Co2PdTa4Se12 [C2/m, monoclinic], r2SCAN structure, axes b < a < c by r²SCAN + spin-orbit coupling (remark: without dispersion, so weakly bound layers or chains may lie too far apart; its Fermi surface is small, so slight doping could change this greatly) => product ρλ of resistivity and mean free path (constant mean free path, from the conductivity's mean over directions) 187 ×10⁻¹⁶ Ω m²
La3Cd2As6 [C2/m, monoclinic], r2SCAN structure, axes b < c < a by PBEsol => product ρλ of resistivity and mean free path (constant mean free path, from the conductivity's mean over directions) 34.8 ×10⁻¹⁶ Ω m²